According to DFT (LDA), a two-dimensional (2D) nanosheet of PbFI (+2% uniaxial strain in its plane, at right angles to a shortest lattice vector, other dimensions held) (remark: without LO-TO splitting) has a highest zone-center phonon frequency of 344 cm⁻¹. At the DFT-PBEsol level, AuYO2 (P6_3/mmc) (+1% biaxial strain in the (0001) plane) shows a static dielectric constant of 12.2. At the DFT-HSE06 level, MnLiKCl6 (P312) (remark: doubtful) shows a mean electron effective mass of 5.90 electron masses. According to r²SCAN+D3(BJ)-ATM, Al2YB5N8 (P3m1) has a volume of 11.1 Å³ per atom. At the DFT-PBEsol level, InFe2Hf2 (P4/mbm) shows a net magnetic moment of 0.50 μB per atom. At the r²SCAN-L level, LaNiRuSn2 (P4/nmm) (remark: doubtful: it includes the strain energy of another functional's geometry) shows a formation energy of -0.51 eV per atom. According to PET-OMAD-S (machine-learned potential), In3Ga3P2Sb4 (Cm) has an elastic Debye temperature of 226.8 K. According to PET-OMat-S (machine-learned potential), RuPd3Ge2Si2 (P4mm) has an elastic constant C11 of 156.1 GPa, an elastic constant C12 of 160.8 GPa, an elastic constant C13 of 123.9 GPa, an elastic constant C33 of 203.9 GPa and an elastic constant C44 of 75.50 GPa.